Computed values

second transition state in the aqueous oxidation of the Si-Ge bond of Si(GeH3)(OH)2-GeH3 (a cluster model of SiGe) by ClO⁻, 3 further explicit waters, etchant at 1 mol/L, multistep oxidation; at this point: Ge-O forms, Si-Ge breaks and O-Cl breaks by B3LYP-D4/C-PCM → d(Si–Ge) for the bond to the leaving group 2.471 angstrom, imaginary frequency magnitude 212 cm-1
first transition state in the aqueous oxidation of the Si-Ge bond of SiH(GeH3)(OH)-GeH3 (a cluster model of SiGe) by peracetic acid, 3 further explicit waters, etchant at 1 mol/L, multistep oxidation; at this point: Si-O forms and 2 H transfers by B3LYP-D4/C-PCM → d(Si–Ge) for the bond to the leaving group 2.398 angstrom, imaginary frequency magnitude 539 cm-1, silicon–oxygen separation along the forming bond 2.013 angstrom, entering group–reaction centre–leaving group angle 91 deg
the second transition state in the aqueous oxidation of the Si-Ge bond of SiH(GeH3)2-GeH3 (a cluster model of SiGe) by HO2⁻, 3 further explicit waters, etchant at 1 mol/L, multistep oxidation; at this point: Ge-O forms, Si-Ge breaks and O-O breaks by B3LYP-D4/C-PCM → d(Si–Ge) for the bond to the leaving group 2.531 angstrom, imaginary frequency magnitude 517 cm-1
first saddle point along the reaction coordinate for Si–Ge cleavage by OH⁻ in water (SiGe modeled as a Si(OH)3-GeH3 cluster), 3 further explicit waters, etchant at 1 mol/L, associative path; at this point: Si-O forms and H transfer by B3LYP-D4/C-PCM → d(Si–Ge) for the bond to the leaving group 2.378 angstrom, imaginary frequency magnitude 133 cm-1, silicon–oxygen separation along the forming bond 2.467 angstrom, entering group–reaction centre–leaving group angle 78 deg
third transition state in the aqueous cleavage of the Si-Ge bond of Si(GeH3)(OH)2-GeH3 (a cluster model of SiGe) by two HF, 3 further explicit waters, etchant at 1 mol/L, its parts already together, associative path; at this point: 2 H transfers by B3LYP-D4/C-PCM → d(Si–Ge) for the bond to the leaving group 4.125 angstrom, imaginary frequency magnitude 1071 cm-1
the first transition state in the aqueous cleavage of the Si-Ge bond of Si(GeH3)(OH)2-GeH3 (a cluster model of SiGe) by NH3, 3 further explicit waters, etchant at 1 mol/L, associative path; at this point: Si-N forms by B3LYP-D4/C-PCM → d(Si–Ge) for the bond to the leaving group 2.397 angstrom, imaginary frequency magnitude 65 cm-1, silicon–nitrogen separation along the forming bond 2.413 angstrom, entering group–reaction centre–leaving group angle 81 deg
second reaction intermediate (IM2) in the aqueous-phase Si–Ge scission of the SiGe model cluster SiH(GeH3)2-GeH3 by HF, 3 further explicit waters, etchant at 1 mol/L, associative path; at this point: with the bond broken and a new group on the center by B3LYP-D4/C-PCM → d(Si–Ge) for the bond to the leaving group 3.850 angstrom, interatomic distance between Si and F in the new bond 1.669 angstrom, angle of the new bond relative to the bond to the leaving group 177 deg
second activated complex formed as water breaks the Si–Ge bond of Si(GeH3)F2-GeH3 (a cluster mimicking SiGe) in an aqueous medium, 3 further explicit waters, in pure water, associative path; at this point: Si-Ge breaks by B3LYP-D4/C-PCM → d(Si–Ge) for the bond to the leaving group 3.284 angstrom, imaginary frequency magnitude 67 cm-1
the third transition state in the aqueous cleavage of the Si-Ge bond of SiHF2-GeH3 (a cluster model of SiGe) by HF, 3 further explicit waters, etchant at 1 mol/L, associative path; at this point: 2 H transfers by B3LYP-D4/C-PCM → d(Si–Ge) for the bond to the leaving group 4.274 angstrom, imaginary frequency magnitude 345 cm-1
first reaction intermediate formed when the OH⁻ ion cleaves the Si-Ge bond of SiH2(OH)-Ge(GeH3)3 (a model cluster for SiGe) in aqueous solution, 3 further explicit waters, etchant at 1 mol/L, associative path; at this point: adduct by B3LYP-D4/C-PCM → d(Si–Ge) for the bond to the leaving group 2.442 angstrom
TS2 for cleavage of the Si–Ge bond of the SiGe model cluster Si(GeH3)F2-GeH3 by HF in water, 3 further explicit waters, etchant at 1 mol/L, associative path; at this point: Si-Ge breaks by B3LYP-D4/C-PCM → d(Si–Ge) for the bond to the leaving group 3.118 angstrom, imaginary frequency magnitude 87 cm-1
gaseous Si(GeH3)F3⁺, doublet, cation of: trifluoro(germyl)silane by ωB97X-D3(BJ) → internuclear separation R(Si–Ge) 2.700 angstrom, Si–F interatomic distance (central atom to ligand) 1.550 angstrom, θ_min(F–Si–F) 115 deg, widest F–Si–F angle 116 deg, minimum F-Si-Ge angle 102 deg, largest fluorine–silicon–germanium bond angle 103 deg
the second transition state in the aqueous cleavage of the Si-Ge bond of SiHF2-GeH3 (a cluster model of SiGe) by water, 3 further explicit waters, in pure water, associative path; at this point: Si-Ge breaks and 2 H transfers by B3LYP-D4/C-PCM → d(Si–Ge) for the bond to the leaving group 3.285 angstrom, imaginary frequency magnitude 91 cm-1
Si(OSiH3)(GeH3)2-GeH3(aq), pre-attack state, target bond denoted by the dash by B3LYP-D4/C-PCM → d(Si–Ge) for the bond to the leaving group 2.398 angstrom
transition state 2 of the SiH(SiH3)2-GeH3 + HF2⁻ reaction in aqueous solution (Si–Ge scission, cluster model of SiGe), 3 further explicit waters, etchant at 1 mol/L, associative path; at this point: Si-Ge breaks and 2 H transfers by B3LYP-D4/C-PCM → d(Si–Ge) for the bond to the leaving group 3.926 angstrom, imaginary frequency magnitude 1234 cm-1
aqueous SiH(OH)2-GeH3, before any attack on the bond shown by the dash by B3LYP-D4/C-PCM → d(Si–Ge) for the bond to the leaving group 2.392 angstrom
the first intermediate in the aqueous cleavage of the Si-Ge bond of SiF3-GeH3 (a cluster model of SiGe) by HF2⁻, 3 further explicit waters, etchant at 1 mol/L, associative path; at this point: adduct by B3LYP-D4/C-PCM → d(Si–Ge) for the bond to the leaving group 2.391 angstrom
the second intermediate in the aqueous cleavage of the Si-Ge bond of SiH(GeH3)2-GeH3 (a cluster model of SiGe) by water, 3 further explicit waters, in pure water, associative path; at this point: with the bond broken and a new group on the center by B3LYP-D4/C-PCM → d(Si–Ge) for the bond to the leaving group 4.253 angstrom, interatomic distance between Si and O in the new bond 1.680 angstrom, angle of the new bond relative to the bond to the leaving group 44 deg
the third transition state in the aqueous cleavage of the Si-Ge bond of SiH2(GeH3)-GeH3 (a cluster model of SiGe) by HF, 3 further explicit waters, etchant at 1 mol/L, associative path; at this point: H transfer by B3LYP-D4/C-PCM → d(Si–Ge) for the bond to the leaving group 3.772 angstrom, imaginary frequency magnitude 498 cm-1
1st TS of Si-Ge scission in SiGe wet etching (etchant HF, water solvent, cluster model SiH(GeH3)(OH)-GeH3), 3 further explicit waters, etchant at 1 mol/L, associative path; at this point: Si-F forms and 2 H transfers by B3LYP-D4/C-PCM → d(Si–Ge) for the bond to the leaving group 2.401 angstrom, imaginary frequency magnitude 542 cm-1, silicon–fluorine separation along the forming bond 1.992 angstrom, entering group–reaction centre–leaving group angle 84 deg
first reaction intermediate formed when the OH⁻ ion cleaves the Si-Ge bond of SiH(SiH3)2-GeH3 (a model cluster for SiGe) in aqueous solution, 3 further explicit waters, etchant at 1 mol/L, associative path; at this point: adduct by B3LYP-D4/C-PCM → d(Si–Ge) for the bond to the leaving group 2.900 angstrom, interatomic distance between Si and O in the new bond 1.778 angstrom, angle of the new bond relative to the bond to the leaving group 172 deg
the second intermediate in the aqueous cleavage of the Si-Ge bond of SiH2F-GeH3 (a cluster model of SiGe) by F⁻, 3 further explicit waters, etchant at 1 mol/L, associative path; at this point: adduct by B3LYP-D4/C-PCM → d(Si–Ge) for the bond to the leaving group 2.531 angstrom, interatomic distance between Si and O in the new bond 2.210 angstrom, angle of the new bond relative to the bond to the leaving group 85 deg
intermediate in the aqueous cleavage of the Si-Ge bond of SiH-Ge at a corner of a ten-atom cage cut from silicon and capped with H, as on a (111) face, with Si elsewhere (a cluster model of SiGe) by OH⁻, 3 further explicit waters, etchant at 1 mol/L, direct path with no adduct; at this point: with the bond broken and a new group on the center by B3LYP-D4/C-PCM → d(Si–Ge) for the bond to the leaving group 3.133 angstrom, interatomic distance between Si and O in the new bond 1.715 angstrom, angle of the new bond relative to the bond to the leaving group 177 deg
fourth transition state in the aqueous cleavage of the Si-Ge bond of SiHF2-GeH3 (a cluster model of SiGe) by HF2⁻, 3 further explicit waters, etchant at 1 mol/L, associative path; at this point: H transfer by B3LYP-D4/C-PCM → d(Si–Ge) for the bond to the leaving group 4.453 angstrom, imaginary frequency magnitude 337 cm-1